Calculated properties

At the DFT-PBEsol level, Mo_Hf⁰ (3-fold site) in trigonal HfMoCN (space group P3, #143) (36-atom cell) shows an average outward breathing displacement of the defect's nearest neighbours of -0.102 Å and a largest displacement of a host atom of 0.106 Å. According to MACE-MPA-0 (machine-learned potential), rhombohedral ZrTi₂NbN₄ (space group R3m, #160) has a minimum optical phonon frequency ω_min at the Γ point (imaginary modes negative) of 98.93 1/cm. According to PBE+D3(BJ), Mo4Se7S (space group R3m) has a theoretical bandgap energy of 0.74 eV. At the DFT-r2SCAN level, orthorhombic Hf₃ZrAl₁₂ (space group Amm2, #38) shows a ΔE_mix vs. I4/mmm ZrAl₃ and I4/mmm HfAl₃ of 0.199 meV atom⁻¹.